DFT results

At the PBEsol level, cesium sodium scandium chloride double perovskite (lattice fixed to that of Cs2NaTbCl6) shows a calculated E_gap of 3.94 eV.
According to PBEsol, monoclinic Pd8Sn2Bi in C2/m, No. 12 (uniaxially strained by +0.8% along [100]) has a cell volume per atom of 16.6 A^3/atom.
According to HSE06, trigonal Ca2OF2 in P-3m1, No. 164 has a m_e* of 0.47 m_0.
According to PBEsol, cubic CaLaAuZn in F-43m, No. 216 has a bulk modulus B_0 of 59 GPa.